r2SCAN+rVV10//rev-vdW-DF2 predicts that *CoH(PF₃)₄ → *CoH(PF₃)₃ + *PF₃ on the Si-terminated (111) facet of CoSi₂ (remark: this method puts whole depositions too far uphill) has an energy of reaction with all species adsorbed separately of -1.72 eV. rev-vdW-DF2 gives Mo(NH₂)(OH)* + H* → Mo(NH₂)* + H₂O* on the Mo/N-terminated β-Mo₂N(001) surface (remark: this method puts whole depositions too far uphill; the program warned about an electronic state) an energy of reaction with all species adsorbed separately of 1.74 eV. optB88-vdW//r2SCAN+rVV10 gives the reaction [C2H5S]* + Hf(NMe2)4 → NMe2* + [C2H5S]Hf(NMe2)3 (Hf(NMe2)4 = tetrakis(dimethylamido)hafnium) at a full inhibitor layer of ethanethiol (bound by EtSH + OH* → C2H5S* + H2O; 3.3 per nm²), less one molecule per cell, on non-crystalline HfO₂ with 6.7 surface OH groups per square nanometer (simulation cell cross-section 1.19 nm²) (remark: not checked against measurements; one patch of a glass that a learned potential made; the separated products may be too high) an energy of the separated products relative to the separated reactants of 0.30 eV. r2SCAN+rVV10//rev-vdW-DF2 gives the reaction Co(tmeda)(C2H4)Cl* → Co(tmeda)Cl* + C2H4* on Al/Co-terminated CoAl(110) (tmeda: tetramethylethylenediamine) (remark: this method puts whole depositions too far uphill; the energy of spin polarization is rev-vdW-DF2's; a pose with a barely broken bond is lower; the slab's lower magnetic state isn't used) an energy of reaction with all species adsorbed separately of -0.78 eV. HSE06-D3(BJ)//r2SCAN+rVV10 gives the reaction Mo(NMe2)4 → Mo(NMe2)3* + NMe2* (opening one of the surface's Si-Si bonds; Mo(NMe2)4 = tetrakis(dimethylamido)molybdenum) on silicon (100) surface, 2×1 dimer reconstruction, with one hydrogen atom on each dimer atom (simulation cell cross-section 1.18 nm²) (remark: not checked against measurements) a reaction energy before product desorption, relative to the separated reactants of -0.71 eV. RPBE//rev-vdW-DF2 predicts that the dissociation of adsorbed HCN into adsorbed CN and H on the Si/Ti-terminated Ti₅Si₃(0001) surface (remark: not checked against measurements; its magnetic state may differ from rev-vdW-DF2's; the program warned about an electronic state) has an energy of reaction with all species adsorbed separately of -0.03 eV. optB88-vdW//rev-vdW-DF2 gives the reaction MoOCl₄* + Si* → MoOCl₃* + SiCl* on Si-terminated tetragonal MoSi₂(112) (remark: this method puts whole depositions too far uphill; the surface itself rearranges) an energy of reaction with all species adsorbed separately of -0.66 eV. optB88-vdW//rev-vdW-DF2 predicts that CCHCH₂CCCHCHC* dissociation into CCH₂CHC* and CCHCHC* on Ru(0001) with 2.0 preadsorbed CN per nm² (cell cross-section 1.02 nm^2) (remark: not checked against measurements; close to its periodic image, so may depend on the cell's size) has an energy of reaction with all species adsorbed separately of -0.41 eV. rev-vdW-DF2 gives SiH₃Br* decomposition to SiH₂Br* + H* on the Si termination of C49-TiSi₂(021) in the a < c < b cell setting (remark: not checked against measurements) an energy of reaction with all species adsorbed separately of -1.11 eV. RPBE//rev-vdW-DF2 predicts that cyclo[CH₂CH₂CH₂CH₂CH]* to cyclo[CH₂CH₂CH₂CHCH]* + H* over Ni-terminated δ-Ni₂Si(100) (axes b < a < c) (remark: not checked against measurements) has an energy of reaction with all species adsorbed separately of -0.32 eV. RPBE//rev-vdW-DF2 predicts that scission of surface-bound CH₂CC into surface-bound CH₂C and a carbon adatom on the Al termination of Al₃Ti(110) (remark: not checked against measurements) has an energy of reaction with all species adsorbed separately of 0.66 eV. rev-vdW-DF2 gives Ti(C₆H₆)(NH₃)* dissociation into Ti(NH₃)* and C₆H₆* on the N/Ti-terminated TiN(100) surface (remark: this method puts whole depositions too far uphill) an energy of reaction with all species adsorbed separately of 1.55 eV.